Simulation summary

Formula  Space group  System  Functional  Remark  Result
Cs2RbAlF6  Fm-3m, cubic  -  r2SCAN  -  lattice parameter a 9.032 Å; theoretical density 4.437 g/cm^3; average nearest-neighbor distance 2.189 Å
Mo3S3SeTe2  Cm, monoclinic  -  r2SCAN+D3(BJ)  -  E_f -0.73 eV atom⁻¹
BaCaLi2P2  P-3m1, trigonal  -  PET-OMAD-S (machine-learned potential)  -  average volume per atom 21.4 Å³ per atom
Sr5MgS6  C2/m  -  PET-MAD-S 1.6 (machine-learned potential)  -  E_f -2.32 eV atom⁻¹
In4Se3S  R3m, rhombohedral  +0.5% uniaxial strain along [11-20]  r2SCAN+D3(BJ)  -  E(ε) − E(0) 0.138 meV atom⁻¹; uniaxial stress (tension positive) 0.300 GPa
Zr5Ru  Cmmm  -  SG4  -  E_f -0.18 eV atom⁻¹
KBa2SbO5  Immm, orthorhombic  on the lattice of KBa2BiO5  GAM  -  mean clamped-ion dielectric constant 3.684; long-wavelength index of refraction (isotropic average) 1.919
Mg2Zr2Al  I4/mmm  -  PET-OMat-S (machine-learned potential)  without LO-TO splitting  highest Γ-point phonon frequency 306 cm^-1